Computed values

When Ba2C2At in C2/c is calculated with r²SCAN+rVV10, the ε<sub>2</sub> at 3 eV excluding the intraband (Drude) term is 1.0 and the ε<sub>2</sub> at 5 eV excluding the intraband (Drude) term is 3.5. We ran r2SCAN meta-GGA on Ag3Zn12Ga in P4/mmm and found that its ε<sub>2</sub> at 0.5 eV excluding the intraband (Drude) term is 94, its ε<sub>2</sub> at 0.75 eV excluding the intraband (Drude) term is 109, its ε<sub>2</sub> at 1 eV excluding the intraband (Drude) term is 68, its ε<sub>2</sub> at 1.25 eV excluding the intraband (Drude) term is 38, its ε<sub>2</sub> at 1.5 eV excluding the intraband (Drude) term is 22 and its ε<sub>2</sub> at 2 eV excluding the intraband (Drude) term is 11. We ran r2SCAN meta-GGA on Mo3Sb7 in Im-3m and found that its ε<sub>2</sub> at 3 eV excluding the intraband (Drude) term is 27 and its ε<sub>2</sub> at 5 eV excluding the intraband (Drude) term is 15. We ran r2SCAN meta-GGA on LaRuIr<sub>2</sub>Ga<sub>4</sub> in R-3m and found that its ε<sub>2</sub> at 0.5 eV excluding the intraband (Drude) term is 32, its ε<sub>2</sub> at 0.75 eV excluding the intraband (Drude) term is 32, its ε<sub>2</sub> at 1 eV excluding the intraband (Drude) term is 25, its ε<sub>2</sub> at 1.25 eV excluding the intraband (Drude) term is 30, its ε<sub>2</sub> at 1.5 eV excluding the intraband (Drude) term is 26 and its ε<sub>2</sub> at 2 eV excluding the intraband (Drude) term is 15. We ran r2SCAN meta-GGA on La3Au5Zn6 in Immm and found that its ε<sub>2</sub> at 0.5 eV excluding the intraband (Drude) term is 91, its ε<sub>2</sub> at 0.75 eV excluding the intraband (Drude) term is 57, its ε<sub>2</sub> at 1 eV excluding the intraband (Drude) term is 47, its ε<sub>2</sub> at 1.25 eV excluding the intraband (Drude) term is 33, its ε<sub>2</sub> at 1.5 eV excluding the intraband (Drude) term is 27 and its ε<sub>2</sub> at 2 eV excluding the intraband (Drude) term is 17. We ran r2SCAN meta-GGA on Au<sub>2</sub>InSn in Pmmn and found that its ε<sub>2</sub> at 0.5 eV excluding the intraband (Drude) term is 89, its ε<sub>2</sub> at 0.75 eV excluding the intraband (Drude) term is 55, its ε<sub>2</sub> at 1 eV excluding the intraband (Drude) term is 47, its ε<sub>2</sub> at 1.25 eV excluding the intraband (Drude) term is 45, its ε<sub>2</sub> at 1.5 eV excluding the intraband (Drude) term is 42 and its ε<sub>2</sub> at 2 eV excluding the intraband (Drude) term is 25. We ran r2SCAN meta-GGA on ScNiGa in C2/m and found that its ε<sub>2</sub> at 3 eV excluding the intraband (Drude) term is 11 and its ε<sub>2</sub> at 5 eV excluding the intraband (Drude) term is 9.0. We ran r2SCAN meta-GGA on CaYIrGa in Amm2 and found that its ε<sub>2</sub> at 3 eV excluding the intraband (Drude) term is 9.8 and its ε<sub>2</sub> at 5 eV excluding the intraband (Drude) term is 4.9.